With HSE, we obtain for Auᵢ in alpha-quartz SiO₂ (charge +2, spin 1/2, about C2 symmetry, nucleus: O with 2 Si at 1.57 to 1.64 Å, 4.17 Å from the atom with the most spin, mean of 2 alike) a principal ¹⁷O hyperfine value (smallest in size) of 0.55 MHz, a principal ¹⁷O hyperfine value (middle in size) of 0.84 MHz, a principal ¹⁷O hyperfine value (largest in size) of -2.64 MHz and a core-polarization part of the isotropic ¹⁷O hyperfine coupling of 0.92 MHz.
Calculations on the V_{O}–Si_{Hf} complex in m-HfO₂ (charge -1, spin 1/2, on the O site with 3 Hf at a mean 2.08 Å, about C1 symmetry, nucleus: O with 1 Si at 1.74 Å and 2 Hf at 2.09 to 2.13 Å, 1.74 Å from the atom with the most spin) with HSE yield a principal ¹⁷O hyperfine value (smallest in size) of -3.77 MHz, a principal ¹⁷O hyperfine value (middle in size) of -4.98 MHz, a principal ¹⁷O hyperfine value (largest in size) of -12.4 MHz and a core-polarization part of the isotropic ¹⁷O hyperfine coupling of 1.15 MHz.